DFT results

* Al3Sb (space group I4/mmm): r²SCAN D(EF) 0.459 states/eV per atom, mean Fermi velocity ⟨vF⟩ 12.42 10⁵ m/s
* epsilon-FeSi (space group P213, cubic): GGA-PBEsol volume per atom 10.8 Å^3/atom
* tetragonal La2CoO4 (space group I4/mmm), -2% biaxial strain in the (110) plane: GGA-PBE average DOS within approximately ±0.2 eV of the Fermi level 0.364 states/eV per atom, DOS spin polarization near EF -65.59 %, max. atomic spin moment ms 1.427 Bohr magnetons, elastic strain energy 7.633 meV atom⁻¹, average in-plane normal stress (+ tensile, − compressive) -4.555 GPa [expt.: unstrained La2CoO4 (Cmce): ordered moment = 2.9 μB (for Co)]
* CSi (space group R-3m, rhombohedral), under uniaxial strain of -1.6% in the [11-20] direction: SevenNet-l3i5 (machine-learned potential) elastic strain energy 2.529 meV atom⁻¹, stress along the uniaxial loading direction (positive for tension) -4.413 GPa